| formula | symmetry | case | functional | remark | defect formation energy [eV] |
|---|---|---|---|---|---|
| In4GaNAs4 | I-4 | neutral In-on-As antisite, 30-atom cell, from the pure elements | DFT-PBEsol | - | 2.15 |
| ScAgSe2 | P-421m | neutral Ag vacancy, 32-atom cell, from the pure elements | DFT (r2SCAN) | - | 0.45 |
| tetragonal BiSn3Mg4Ba2 | P-4m2 | neutral vacancy on the magnesium sublattice (V_Mg) (site 2 of 3), supercell size: 30 atoms, reference: pure elements | DFT-PBEsol | - | 1.74 |
| cubic Rh6Ti2B | Fm-3m | neutral antisite boron on the rhodium sublattice (B_Rh), supercell size: 36 atoms, reference: pure elements | hybrid DFT (HSE06) | doubtful: it includes the strain energy of another functional's geometry | 1.25 |
| monoclinic CaP4 | P2_1/c | neutral vacancy on the phosphorus sublattice (V_P) (3-fold site), in the calcium-rich limit, using a cell of 30 atoms | hybrid DFT (HSE06) | - | 1.20 |
| rhombohedral Zn5HgTe6 | R3 | neutral vacancy on the zinc sublattice (V_Zn) (site 1 of 3), supercell size: 24 atoms, reference: pure elements | hybrid DFT (HSE06) | doubtful: it includes the strain energy of another functional's geometry | 3.15 |
| cubic Ru7Hf4Ge6 | Im-3m | neutral vacancy on the ruthenium sublattice (V_Ru) (12-fold site), supercell size: 34 atoms, reference: pure elements | DFT (r2SCAN) | - | 1.87 |
| tetragonal CoLaBC | P4/nmm | neutral vacancy on the boron sublattice (V_B), supercell size: 32 atoms, reference: pure elements | DFT-PBEsol | - | -1.49 |